r2SCAN+rVV10 predicts that KAg2PSe3S (space group Cm, #8) has an electron mass (at 12° from a) of 0.28 m_e and an electron mass (across that direction) of 0.19 m_e.